Task: estimate the PBE result for HfSn2SiO8 [Cmmm, #65] (under biaxial strain of +3% in the (001) plane).
Answer: hole mass (harmonic mean over directions) 2.098 m_e, energy relative to the unstrained cell 18.99 meV/atom and mean in-plane stress, positive in tension 8.229 GPa

Q: What does PBE+D3(BJ) give for ordered WSe1.75Te0.25 [P3m1, #156] (under biaxial strain of -3% in the (0001) plane)?
A: The hole mass (harmonic mean over directions) is 0.818 m_e, the energy relative to the unstrained cell is 27.84 meV/atom and the mean in-plane stress, positive in tension is -7.624 GPa.

Q: What does PBEsol give for MgSnAl4O8 [C2/m, #12] (remark: doubtful)?
A: The hole mass (harmonic mean over directions) is 1.298 m_e.

Task: estimate the PBEsol result for SnSi3O8 [Pmmm] (+2% biaxial strain in the (001) plane, other dimensions held).
Answer: hole mass (harmonic mean over directions) 1.397 m_e, energy relative to the unstrained cell 15.91 meV/atom and mean in-plane stress, positive in tension 14.11 GPa

Q: What does GFN1-xTB (tight binding) give for ordered MoS0.5Se1.5 [P-3m1, #164] (under biaxial strain of +0.75% in the (0001) plane) (remark: doubtful: it relaxed to a cell whose proportions differ from the given one's by over 8%)?
A: The hole mass (harmonic mean over directions) is 1.096 m_e, the energy relative to the unstrained cell is 1.110 meV/atom and the mean in-plane stress, positive in tension is 1.179 GPa.

Q: What does PW91 give for Na2Li3F5 [I4/mmm] (-1.5% biaxial strain in the (001) plane) (remark: doubtful)?
A: The hole mass (harmonic mean over directions) is 3.247 m_e.

Task: estimate the rev-vdW-DF2 result for Na2MoO4 [Fd-3m] (-1% uniaxial strain along [001]).
Answer: hole mass (harmonic mean over directions) 6.806 m_e

Q: What does PBE+D3(BJ) give for ordered Cd0.25Zn0.75O [Cm, #8] (under 12 GPa pressure)?
A: The hole mass (harmonic mean over directions) is 0.281 m_e.

Q: What does WC give for HfZnO3 [R32, #155]?
A: The hole mass (harmonic mean over directions) is 1.759 m_e.

Q: What does PBE+SOC give for an ultrathin sheet of ordered Cd0.5Zn0.5F2 (uniaxial ε = +2.4% along the shortest lattice translation) (remark: doubtful)?
A: The hole mass (harmonic mean over directions) is 3.071 m_e.

Task: estimate the r2SCAN+rVV10 result for ordered LiCl0.8Br0.2 [I4/mmm, #139] (under 4 GPa pressure).
Answer: hole mass (harmonic mean over directions) 0.905 m_e

Task: estimate the revPBE result for Zr3Si3N8 [R3, #146].
Answer: hole mass (harmonic mean over directions) 1.475 m_e

Task: estimate the PBEsol result for HfZr3O8 [Pmm2] (-3% biaxial strain in the (001) plane, other dimensions held).
Answer: hole mass (harmonic mean over directions) 1.032 m_e, energy relative to the unstrained cell 41.52 meV/atom and mean in-plane stress, positive in tension -20.92 GPa

Task: estimate the vdW-DF-cx result for ScAlN2 [R-3m] (+2% biaxial strain in the (11-20) plane).
Answer: hole mass (harmonic mean over directions) 0.483 m_e, energy relative to the unstrained cell 12.59 meV/atom and mean in-plane stress, positive in tension 9.927 GPa

Task: estimate the r2SCAN result for SrSi6N8 [Imm2, #44] (under uniaxial strain of -1.5% in the [001] direction).
Answer: hole mass (harmonic mean over directions) 1.579 m_e, energy relative to the unstrained cell 3.156 meV/atom and uniaxial stress, positive in tension -5.454 GPa

Q: What does PW91 give for TiGeO4 [Pmmm] (-1% uniaxial strain along [100])?
A: The hole mass (harmonic mean over directions) is 1.867 m_e.